DFT results

Compound & Space group & System & Method & IP [eV] \\
\hline
Rb$_3$OI(11-20) surface & P6$_3$/mmc & 15.4 Å thick layer & r²SCAN+D4 & 1.67 \\
LiCaGaN$_2$(010) surface & P2$_1$/c & 10.3 Å thick layer & r²SCAN+D4 & 4.00 \\
NaYSSe(11-20) surface & R3m & 4.0 Å thick layer & HSE06 & 6.18 \\
Li$_5$CuO$_4$(100) surface & C2/m & 8.9 Å thick layer & HSEsol & 6.56 \\
Ag$_2$AuGaF$_6$(010) surface & C2/m & 17.1 Å thick layer & r2SCAN & 6.63 \\
CaBiO3 & P21/c & (010) surface, 6.0 Å film & r²SCAN+D3(BJ) & 5.81 \\
AcZnPO & P4/nmm & (100) surface, 10.2 Å film & HISS & 4.30 \\
BeCd$_2$SeTe$_2$(010) surface & Imm2 & 8.5 Å thick layer & TASK & 5.25 \\
Sb$_4$STe$_5$ & C2/m & 2D sheet, 2-layer & rVV10 & 5.01 \\
InGaTe$_3$(100) surface & C2 & 12.8 Å thick layer & WC & 4.48 \\
Mg$_2$MnCl$_6$ & - & S at the Cl position (next to 1 Mg and 2 Mn) in a sheet, substituted fraction x = 1/18 & HSE06 & 7.03 \\
Cd$_3$HgZnS$_5$(11-20) surface & R3m & 8.1 Å thick layer & HSE06 & 6.48 \\
Sr$_2$CaO$_3$(10-10) surface & P-3m1 & 12.3 Å thick layer & r²SCAN+D4 & 3.11 \\
In$_3$GaPAs$_3$(010) surface & Cm & 4.2 Å thick layer & PBEsol & 5.22 \\
cadmium diarsenide(110) surface & Pna2$_1$ & 9.9 Å thick layer & LDA & 4.79 \\
BaZnBiSb(100) surface & I4/mmm & 4.5 Å thick layer & PBEsol & 4.19 \\
Cd$_2$HgSe$_2$Te(010) surface & Cm & 11.0 Å thick layer & PBEsol & 5.37 \\
strontium iodide & R-3m & 2D sheet, 1L & HSE06+D3 & 7.60 \\
Mg$_8$SiSn$_3$ & - & film, in (111) orientation,, approximately 12 Å thick, with Zn on the outermost Mg sites & HISS+SOC & 4.56 \\
BiSbS3 & C2/m & sheet, 1 layer & r²SCAN+D3(BJ) & 6.36 \\
PbSnSSe(010) surface & P2$_1$/m & 8.4 Å thick layer & LDA & 4.95 \\
Ga$_2$BP$_3$(010) surface & Cm & 10.9 Å thick layer & HSE06 & 5.65 \\
Mg$_2$HgZnTe$_4$(11-20) surface & P3m1 & 6.7 Å thick layer & r2SCAN & 5.72 \\
BeZnTe$_2$(010) surface & Pna2$_1$ & 12.4 Å thick layer & rSCAN & 5.58 \\
LuNbO4 & C2/m & (001) surface, 13.5 Å film & N12 & 7.24 \\
MoSeTe & Pnnm & 2D sheet, 3-layer & rVV10 & 4.97 \\
NaAlSe$_2$(001) surface & C2/m & 16.9 Å thick layer & PBEsol & 6.23 \\
SbGaS$_2$Te(010) surface & Cc & 13.9 Å thick layer & r2SCAN & 5.36 \\
Mg$_2$ZnS$_2$Se(110) surface & Cmc2$_1$ & 6.0 Å thick layer & r²SCAN+D3(BJ)-ATM+SOC & 6.52 \\
ScAlN2 & - & (001) film, about 8 Å thick ({100} on the underlying cubic axes), with Y for the outermost Sc & HSE12 & 1.97 \\
Na$_2$SrO$_2$(11-20) surface & P-3m1 & 11.2 Å thick layer & HSE06 & 4.31 \\
Li$_2$PdBr$_6$ & P-31m & 2D sheet, 2-layer & vdW-DF2 & 7.33 \\